Simulation summary

Q: What does r²SCAN+rVV10 give for Tl2HgCl2 (Cmcm)?
A: The nearest neighbours (Tl–Cl) is 3.07 Å and the nearest neighbours (Hg–Hg) is 3.16 Å.

Q: What does DFT (r2SCAN) give for AgCdCr4Se8 (F-43m)?
A: The nearest neighbours (Cr–Se) is 2.53 Å, the nearest neighbours (Ag–Se) is 2.58 Å and the nearest neighbours (Cd–Se) is 2.60 Å.

Task: estimate the r²SCAN+rVV10 result for Cs2InSbI6 (R-3).
Answer: nearest neighbours (Sb–I) 3.02 Å, nearest neighbours (In–I) 3.14 Å and nearest neighbours (Cs–I) 4.04 Å

Task: estimate the r²SCAN+rVV10 result for Sr2AgZrSe5 (Cmc21).
Answer: nearest neighbours (Ag–Se) 2.52 Å, nearest neighbours (Zr–Se) 2.67 Å and nearest neighbours (Sr–Se) 3.06 Å